Computed values

When Ge2 Ni2 Sr1 [I4/mmm, no. 139] is calculated with r2SCAN, the ε2^inter(3 eV) is 8.1 and the ε2^inter(5 eV) is 7.4. When Ga1 Mn2 N1 [C2/m, no. 12] is calculated with r2SCAN, the ε2^inter(0.5 eV) is 83, the ε2^inter(0.75 eV) is 54, the ε2^inter(1 eV) is 40, the ε2^inter(1.25 eV) is 31, the ε2^inter(1.5 eV) is 25 and the ε2^inter(2 eV) is 19.